Calculated properties

Compound  Theory  Remark  Result
amorphous Y0.8Al0.2O1.5 in contact with Ge  r²SCAN  a learned potential made the glass; this method failed its lab check  ρ (insulator) 4.629 g/cm3; insulator ε∞ 3.567
R-3m KBiS2(10-14) on P-4m2 AlInP2(100) [zincblende (110)]  r2SCAN+rVV10 with HSE06 band edges  -  valence band offset ΔEv (positive if lower in the substrate) -0.79 eV
Ba3P4(110) (Fdd2)/CuFeO2(01-12) (R-3m) interface  r2SCAN+rVV10  -  ideal work of separation 0.98 J m⁻²; minimum distance across the interface d_min 2.46 angstrom; interface dipole potential step ΔV -1.60 eV
RhTe(10-10) (P6_3/mmc)/CdS(110) (F-43m) interface  r2SCAN+rVV10 with HSE06 band edges  this method failed a lab check: a barrier's change between two metals on one substrate  n-SBH 0.27 eV; p-SBH 1.84 eV
crystalline HfV/amorphous ZrO2 gate stack, with 2 O/nm² at the interface  r²SCAN  a learned potential made the glass; this method failed its lab check  effective workfunction Φ_eff 3.469 eV
P63/m Si3N4(0001) on monolayer GaSe  r2SCAN+rVV10  an idealized interface; this method failed its lab check  inverse interface capacitance 1/Ci (ions relaxed) -3.0 m²/F; relaxed-ion equivalent oxide thickness change ΔEOT -1.0 angstrom
CuAlTe2(110) (I-42d) on a CuI(110) (F-43m) substrate  r2SCAN+rVV10  not checked against measurements  valence band offset ΔEv (positive if lower in the substrate) 0.16 eV; conduction band offset ΔEc (positive if lower in the substrate) 0.19 eV
AlGaN2(010) (Pmc2_1)/TaN(100) (Fm-3m) interface  r2SCAN+rVV10  an idealized interface; this method failed its lab check  inverse interface capacitance 1/Ci (ions relaxed) -0.5 m²/F; relaxed-ion equivalent oxide thickness change ΔEOT -0.2 angstrom